DFT results

| compound | symmetry | method | remark | result |
|---|---|---|---|---|
| Co2PdP | Cmcm | r²SCAN | - | magnetisation 0.55 T; spin polarisation at Fermi level -28 % |
| V4O5F7 | P1 | r²SCAN+U | - | nearest neighbours (V–O) 1.60 Å; nearest neighbours (V–F) 1.91 Å |
| CaSb2S4 | C2 | r²SCAN + SOC | - | r2SCAN gap with the coupling 1.69 eV |
| Hf3Zr3AlSb2 (hafnium zirconium aluminum antimonide) | P-62m, hexagonal | r²SCAN | metallic, and in good metals electrons carry most of the heat | bulk over shear modulus 1.88; longitudinal sound speed 4.70 km/s; transverse sound speed 2.62 km/s; mean sound speed 2.92 km/s; Debye temperature 311 K; minimum lattice thermal conductivity 0.71 W/(m K) |